Computed values

1. clean Ru(0001), HfCl4 adsorbed on a full inhibitor layer of HCOOH (bound by HCOOH → CHO2* + ½ H2; 7.6 per nm²), 1.57 nm² cell, gas at 10 Pa: transition-state theory on r2SCAN+rVV10 (remark: not checked against measurements; with estimated vibrations) log10 of the fractional coverage of physisorbed or chemisorbed intact molecules in equilibrium with the gas at 250 °C, not counting reactions -2.9
2. non-crystalline HfO2 with 6.7 surface OH groups per square nanometer, (cyclopentadienyl)tris(dimethylamido)hafnium adsorbed on a full inhibitor layer of 3-hexyne (bound by hexyne + H* → C6H11*; 2.5 per nm²), less one molecule per cell,, 1.19 nm² cell, gas at 10 Pa: transition-state theory on ωB97M-V//r2SCAN+rVV10 (remark: not checked against measurements; one patch of a glass that a learned potential made; with estimated vibrations) log10 of the fractional coverage of physisorbed or chemisorbed intact molecules in equilibrium with the gas at 250 °C, not counting reactions -4.3
3. bare TiN(100) surface, bis(cyclopentadienyl)ruthenium adsorbed, 1.16 nm² cell, gas at 10 Pa: transition-state theory on optB88-vdW//r2SCAN+rVV10 (remark: not checked against measurements) log10 of the fractional coverage of physisorbed or chemisorbed intact molecules in equilibrium with the gas at 250 °C, not counting reactions -5.5
4. non-crystalline SiO2 with 4.1 surface OH groups per square nanometer, tetrakis(dimethylamido)hafnium adsorbed on a full inhibitor layer of butyltrihydroxysilane (bound by Si(nBu)(OH)3 + H* → SiC4H11O2* + H2O; 2.8 per nm²), 1.45 nm² cell, gas at 10 Pa: transition-state theory on rev-vdW-DF2//r2SCAN+rVV10 (remark: not checked against measurements; one patch of a glass that a learned potential made; the slab has a lower form; with estimated vibrations) log10 of the fractional coverage of physisorbed or chemisorbed intact molecules in equilibrium with the gas at 250 °C, not counting reactions -7.7
5. bare W(110), HfCl4 adsorbed, 1.13 nm² cell, gas at 10 Pa: transition-state theory on r2SCAN+rVV10 log10 of the fractional coverage of physisorbed or chemisorbed intact molecules in equilibrium with the gas at 250 °C, not counting reactions 0.0
6. clean Cu(111), bis(ethylcyclopentadienyl)ruthenium adsorbed on a full inhibitor layer of 1-hexyne (bound by BuCCH → C6H9* + ½ H2; 6.1 per nm²), 1.48 nm² cell, gas at 10 Pa: transition-state theory on optB88-vdW//r2SCAN+rVV10 (remark: not checked against measurements; with estimated vibrations) log10 of the fractional coverage of physisorbed or chemisorbed intact molecules in equilibrium with the gas at 250 °C, not counting reactions -9.7
7. non-crystalline Al2O3 with 7.2 surface OH groups per square nanometer, WCl5 adsorbed on a full inhibitor layer of bis(dimethylamino)dimethylsilane (bound by SiMe2(NMe2)2 + H* → SiC4H12N* + C2H7N; 1.8 per nm²), 1.11 nm² cell, gas at 10 Pa: transition-state theory on rev-vdW-DF2//r2SCAN+rVV10 (remark: not checked against measurements; it binds more strongly between the inhibitors; one patch of a glass that a learned potential made; rates may be too high at low temperature; the slab has a lower form; with estimated vibrations) log10 of the fractional coverage of physisorbed or chemisorbed intact molecules in equilibrium with the gas at 400 °C, not counting reactions -9.4
8. amorphous Si3N4 film surface with NH2 and NH site densities of 4.3 and 4.3 nm⁻², respectively, tricarbonyl(trimethylenemethane)ruthenium adsorbed, 1.16 nm² cell, gas at 10 Pa: transition-state theory on optB88-vdW//r2SCAN+rVV10 (remark: not checked against measurements; one patch of a glass that a learned potential made; the slab has a lower form) log10 of the fractional coverage of physisorbed or chemisorbed intact molecules in equilibrium with the gas at 250 °C, not counting reactions -6.5